Calculated properties

HSE06 run on FeSi-type RuSi, Cu at an interstitial site, chemical potentials referenced to the elemental phases (remark: an unsure finite-size correction; a lower state may be missing; not checked against measurements) finished: ΔHf (EF = E_VBM + Eg/2) = 3.76 eV, favored charge state for the Fermi level at the gap center = 1 e, energy of formation for net charge +1 with the electron chemical potential at the VBM = 3.38 eV, energy of formation for net charge 0 with the electron chemical potential at the VBM = 3.83 eV
DD-r2SCAN run on monoclinic HfO2 in P21/c, La on Hf's site next to interstitial H, net spin 2 μB at charge +2 and 1 μB at charge +1 (remark: the same atoms are lower as another defect; such values missed their lab check) finished: vertical optical emission energy, conduction band to defect, charge +2 before capture = 4.43 eV
r2SCAN+rVV10 run on unsupported 2-cation-layer (001) slab cleaved from ferroelectric o-ZrO2 (Pca21), c as polar axis, positive polar surface functionalized with OH⁻ and negative one with H⁺, areal density 1 per 27 Å² each (remark: not checked against measurements; it may have no barrier to the lower form; only metastable) finished: ⟨q_Bader⟩ of cations in cation layer 1 (numbered from the surface that P points to) = 2.63 e, ⟨q_Bader⟩ of cations in cation layer 2 (numbered from the surface that P points to) = 2.63 e
ωB97M-V//ωB97X-D3(BJ) run on the gas-phase ion-pair formation e⁻ + Pt(CO)3(NH3) → Pt(CO)3⁻ + NH3⁺ + e⁻ (remark: not checked against measurements) finished: thermochemical onset at 0 K = 9.20 eV